{"formula": "ZrSn(BO3)2", "sg": "R-3", "xc": "DFT-r2SCAN", "electron effective mass for density of states calculations [m₀]": 3.8, "effective conduction band density of states (300 K) [cm^-3]": 1.9e+20, "E_CB2 − E_CB1 [eV]": 0.11, "hole mass [m₀]": 1.7, "hole DOS effective mass [m₀]": 5.4, "effective density of states for holes at T = 300 K [cm^-3]": 3.1e+20}
{"formula": "C19H13IN2O2", "sg": "P21, No. 4", "xc": "r²SCAN+rVV10", "electron effective mass for density of states calculations [m₀]": 13, "effective conduction band density of states (300 K) [cm^-3]": 1.1e+21, "E_CB2 − E_CB1 [eV]": 0.00, "hole mass [m₀]": 6.4, "hole DOS effective mass [m₀]": 8.3, "effective density of states for holes at T = 300 K [cm^-3]": 6e+20}
{"formula": "TlScSnF6", "sg": "P3, No. 143", "xc": "DFT-r2SCAN", "electron effective mass for density of states calculations [m₀]": 1.9, "effective conduction band density of states (300 K) [cm^-3]": 6.4e+19, "E_CB2 − E_CB1 [eV]": 0.49, "hole mass [m₀]": 4.0, "hole DOS effective mass [m₀]": 6.0, "effective density of states for holes at T = 300 K [cm^-3]": 3.7e+20}
{"formula": "RbNa2PmI6", "sg": "R3", "xc": "r²SCAN+rVV10", "electron effective mass for density of states calculations [m₀]": 14, "effective conduction band density of states (300 K) [cm^-3]": 1.3e+21, "E_CB2 − E_CB1 [eV]": 0.01, "hole mass [m₀]": 6.1, "hole DOS effective mass [m₀]": 11, "effective density of states for holes at T = 300 K [cm^-3]": 8.9e+20}
{"formula": "Mg4MnSe5", "sg": "Cm, No. 8", "xc": "r²SCAN+rVV10", "electron effective mass for density of states calculations [m₀]": 0.26, "effective conduction band density of states (300 K) [cm^-3]": 3.3e+18, "spacing of the two lowest conduction bands in the spin channel of the CBM [eV]": 0.31, "hole mass [m₀]": 3.3, "hole DOS effective mass [m₀]": 4.8, "effective density of states for holes at T = 300 K [cm^-3]": 2.6e+20}
{"formula": "RbPbPO4", "sg": "P21/m, No. 11", "xc": "DFT-r2SCAN", "electron effective mass for density of states calculations [m₀]": 2.8, "effective conduction band density of states (300 K) [cm^-3]": 1.2e+20, "E_CB2 − E_CB1 [eV]": 0.10, "hole mass [m₀]": 3.4, "hole DOS effective mass [m₀]": 6.6, "effective density of states for holes at T = 300 K [cm^-3]": 4.3e+20}
{"formula": "Cr2WF8", "sg": "P-1, No. 2", "xc": "r²SCAN+U", "electron effective mass for density of states calculations [m₀]": 27, "effective conduction band density of states (300 K) [cm^-3]": 3.4e+21, "spacing of the two lowest conduction bands in the spin channel of the CBM [eV]": 0.69, "hole mass [m₀]": 16, "hole DOS effective mass [m₀]": 17, "effective density of states for holes at T = 300 K [cm^-3]": 1.7e+21}
{"formula": "RbNa2Ge2Br7", "sg": "Imm2, No. 44", "xc": "r²SCAN+rVV10", "electron effective mass for density of states calculations [m₀]": 1.1, "effective conduction band density of states (300 K) [cm^-3]": 2.9e+19, "E_CB2 − E_CB1 [eV]": 0.30, "hole mass [m₀]": 0.29, "hole DOS effective mass [m₀]": 0.85, "effective density of states for holes at T = 300 K [cm^-3]": 2e+19}